Simulation summary

1. Cs2HgTe2 [I4/mmm]: r2SCAN+rVV10 zz component of the Hg electric-field-gradient tensor in its principal axis system -68.1 ×10²¹ V/m², electric field gradient asymmetry η at the mercury nucleus 0.00
2. Mg3PtAu2Ga3 [P-62m, No. 189], 197Au Mössbauer spectrum: r2SCAN gold quadrupole splitting Δ 2.69 mm/s, zz component of the Au electric-field-gradient tensor in its principal axis system 25.3 ×10²¹ V/m², electric field gradient asymmetry η at the gold nucleus 0.00
3. AsSF [P21/m, No. 11], O dopant on a F site, at the chemical potential limit most favorable to the defect: r2SCAN+rVV10 with HSE06 band edges (remark: further charges may be stable) formation energy (EF = Eg/2) 0.63 eV
4. Hf2Mn2Ga [P4/mbm, No. 127]: r2SCAN with spin–orbit coupling anisotropy constant K -0.87 MJ/m³, MCA energy -0.23 meV per magnetic atom
5. double perovskite Ba2ScSbO6, Mg dopant on a Sc site, at the chemical potential limit most favorable to the defect: r2SCAN with HSE06 band edges (remark: further charges may be stable) defect formation energy at the valence band maximum (q = 0) 0.80 eV
6. La8CoIrAu2 [P2/m, No. 10]: r2SCAN zz component of the Ir electric-field-gradient tensor in its principal axis system 42.2 ×10²¹ V/m², electric field gradient asymmetry η at the iridium nucleus 0.51
7. BiSb7Te12 [C2/m], Te on Sb's site, site 4i at 0.39 0 0.19: HSE06 (remark: further charges may be stable) trap level Et − Ev (+1/-1) 0.22 eV, trap depth Ec − Et (+1/-1) 0.26 eV
8. BiFeO3(11-20) [R3c]/GaN(110) [F-43m] stack: r2SCAN+rVV10 interface dipole potential -1.05 eV
9. P41212 SiO2(001) on Fm-3m PbSe(100): r2SCAN+rVV10 separation work 0.37 J/m^2
10. ThAu2Si2 [I4/mmm, No. 139]: r2SCAN zz component of the Th electric-field-gradient tensor in its principal axis system -0.37 ×10²¹ V/m², size of the Th NMR quadrupolar coupling CQ 27.6 MHz, position of the highest-frequency peak in the thorium NQR spectrum 8.29 MHz, zz component of the Au electric-field-gradient tensor in its principal axis system -14.5 ×10²¹ V/m², electric field gradient asymmetry η at the gold nucleus 0.00
11. Rb3Np3VS8 [R-3m, No. 166]: r2SCAN+rVV10 shifted to the HSE06 gap α_dir(589 nm) 10 per μm
12. MgFe2CoC [P4/mmm, No. 123]: r2SCAN DOS(EF) 0.34 per eV per atom, Sommerfeld parameter γ from the bare DOS at EF 3.95 mJ/(mol K²)
13. CeOs4B4 [P42/n, No. 86]: r2SCAN zz component of the Os electric-field-gradient tensor in its principal axis system 17.8 ×10²¹ V/m², electric field gradient asymmetry η at the osmium nucleus 0.70, size of the Os NMR quadrupolar coupling CQ 371 MHz, position of the highest-frequency peak in the osmium NQR spectrum 200 MHz, electric field gradient asymmetry η at the boron nucleus 0.52
14. Sc2ZrNi2 [P4/mbm, No. 127]: r2SCAN ħω of the lowest plasmon 6.87 eV
15. Sr6SeS5 [C2/m], interstitial Se: r2SCAN+rVV10 with HSE06 band edges number of unpaired spins in charge state +2 0.00, number of unpaired spins in charge state +1 1, number of unpaired spins in charge state 0 0.00, number of unpaired spins in charge state -2 0.00
16. Y6AuZn5 [Cmmm, No. 65], 197Au Mössbauer spectrum: r2SCAN gold quadrupole splitting Δ 0.35 mm/s, zz component of the Au electric-field-gradient tensor in its principal axis system 3.22 ×10²¹ V/m², electric field gradient asymmetry η at the gold nucleus 0.37
17. Ag3MnBr2Cl6 [P-1, No. 2]: r2SCAN+U+rVV10 Mn magnetic moment 3.80 μ_B, Br magnetic moment -0.07 μ_B
18. c-Si, Pt at a substitutional site next to Bi at a substitutional site: HSE06 total spin moment for q = -1 0 μ_B
19. Sr2TiPd4Sb3 [P-4m2]: r2SCAN with spin–orbit coupling anisotropy constant K -0.051 MJ/m³, MCA energy -0.072 meV per magnetic atom
20. amorphous AlN, interstitial Cu, mean over sites: HSE06 (remark: this method failed its lab check in oxides; a learned potential made the glass; only 1 of 6 sites gave a value) effective correlation energy U_eff at q = +2 1.35 eV
21. UNiSi [Pnma, No. 62]: r2SCAN magnetization M 0.0 Bohr magnetons per atom
22. BiGeTeO6 [P-31c, No. 163]: HSE06 magnitude of the largest Te magnetic moment within atomic spheres 0.14 μ_B, magnitude of the largest O magnetic moment within atomic spheres 0.11 μ_B
23. Ti2FeIr2AuAl2 [P-4m2, No. 115]: r2SCAN with spin–orbit coupling orbital contribution to the Fe magnetic moment with spins oriented along the c axis 0.021 μ_B, Fe orbital moment for magnetization along the a axis 0.024 μ_B
24. MgAg3Au2 [Cmmm, No. 65], 197Au Mössbauer spectrum: r2SCAN gold quadrupole splitting Δ -0.49 mm/s, zz component of the Au electric-field-gradient tensor in its principal axis system -4.43 ×10²¹ V/m², electric field gradient asymmetry η at the gold nucleus 0.49